Computed values

K2V3O8 fresnoite by r2SCAN+rVV10 -> bulk modulus 45 GPa